Task: estimate the CCSD(T)//ωB97X-D3(BJ) result for the gas-phase dissociative ionization e⁻ + Mn(allyl)2 → Mn(allyl) + allyl⁺ + 2 e⁻ (remark: not checked against measurements; some of this molecule's thresholds have a large triples correction; a ground state's spin is unsure).
Answer: thermochemical threshold energy at 0 K 10.29 eV

Q: What does r2SCAN-D4//ωB97X-D3(BJ) give for the gas-phase dissociative electron attachment e⁻ + MnCp(CO)(N2) → MnCp(CO)⁻ + N2 (remark: not checked against measurements; a ground state's spin is unsure)?
A: The thermochemical threshold energy at 0 K is -0.08 eV.

Q: What does CCSD(T)//ωB97X-D3(BJ) give for the gas-phase dissociative electron attachment e⁻ + GaMe(Me-amd) → Ga(Me-amd) + CH3⁻ (Me-amd: N,N'-dimethylacetamidinato) (remark: not checked against measurements)?
A: The thermochemical threshold energy at 0 K is 1.24 eV.

Task: estimate the PBE0-D3(BJ)//ωB97X-D3(BJ) result for the gas-phase dissociative ionization e⁻ + Hf(NMe2)2 → Hf(NMe2) + NMe2⁺ (rearranged) + 2 e⁻ (remark: not checked against measurements).
Answer: thermochemical threshold energy at 0 K 9.70 eV

Q: What does PBE0-D3(BJ)//ωB97X-D3(BJ) give for the gas-phase dissociative electron attachment e⁻ + TeH(OtBu) → TeH⁻ + OtBu (remark: not checked against measurements)?
A: The thermochemical threshold energy at 0 K is -0.01 eV.

Q: What does PBE0-D3(BJ)//ωB97X-D3(BJ) give for the gas-phase ion-pair formation e⁻ + Ti(OMe)4(NHMe2) → Ti(OMe)3(NHMe2)⁺ + OCH3⁻ + e⁻ (remark: not checked against measurements)?
A: The thermochemical threshold energy at 0 K is 7.06 eV.

Task: estimate the ωB97M-V//ωB97X-D3(BJ) result for the gas-phase dissociative electron attachment e⁻ + As(NEtMe)2(OH) → As(NEtMe)2 + OH⁻ (remark: not checked against measurements).
Answer: thermochemical threshold energy at 0 K 1.97 eV

Task: estimate the r2SCAN-D4//ωB97X-D3(BJ) result for the gas-phase dissociative ionization e⁻ + As(NH2)(OtBu)2 → As(NH2)(OtBu) + OtBu⁺ (rearranged) + 2 e⁻ (remark: not checked against measurements).
Answer: thermochemical threshold energy at 0 K 8.99 eV

Q: What does ωB97M-V//ωB97X-D3(BJ) give for the gas-phase ion-pair formation e⁻ + MnCp(CO)2(PF3) → MnCp(CO)2⁺ + PF3⁻ + e⁻ (remark: not checked against measurements; the double hybrid and the other functionals disagree; a ground state's spin is unsure)?
A: The thermochemical threshold energy at 0 K is 8.74 eV.

Task: estimate the ωB97M-V//ωB97X-D3(BJ) result for the gas-phase dissociative ionization e⁻ + SbMe2(OSiMe3) → SbMe(OSiMe3) + CH3⁺ + 2 e⁻ (remark: not checked against measurements).
Answer: thermochemical threshold energy at 0 K 12.27 eV

Q: What does ωB97M-V//ωB97X-D3(BJ) give for the gas-phase dissociative ionization e⁻ + Ni(dmae)2 → Ni(dmae)⁺ + dmae + 2 e⁻ (dmae: 2-dimethylaminoethoxo) (remark: not checked against measurements)?
A: The thermochemical threshold energy at 0 K is 10.93 eV.

Q: What does ωB97M-V//ωB97X-D3(BJ) give for the gas-phase dissociative ionization e⁻ + NbCl₅(py) → NbCl₄(py) + Cl⁺ + 2 e⁻ (py: pyridine) (remark: not checked against measurements)?
A: The thermochemical threshold energy at 0 K is 15.77 eV.

Q: What does PBE0-D3(BJ)//ωB97X-D3(BJ) give for the gas-phase dissociative ionization e⁻ + Mo(acac)3 → Mo(acac)2 + acac⁺ (rearranged) + 2 e⁻ (acac: acetylacetonato) (remark: not checked against measurements)?
A: The thermochemical threshold energy at 0 K is 12.33 eV.

Task: estimate the B2GP-PLYP-D3(BJ)//ωB97X-D3(BJ) result for the gas-phase dissociative ionization e⁻ + InCl2(hfac) → InCl(hfac)⁺ + Cl + 2 e⁻ (hfac: hexafluoroacetylacetonato) (remark: not checked against measurements).
Answer: thermochemical threshold energy at 0 K 11.53 eV

Task: estimate the ωB97M-V//ωB97X-D3(BJ) result for the gas-phase dissociative electron attachment e⁻ + MgCp(OSiMe3) → Mg(OSiMe3)⁻ + Cp (remark: not checked against measurements).
Answer: thermochemical threshold energy at 0 K 2.14 eV

Q: What does r2SCAN-D4//ωB97X-D3(BJ) give for the gas-phase dissociative electron attachment e⁻ + VO(OEt)3 → V(OEt)3 + O⁻ (remark: not checked against measurements)?
A: The thermochemical threshold energy at 0 K is 5.34 eV.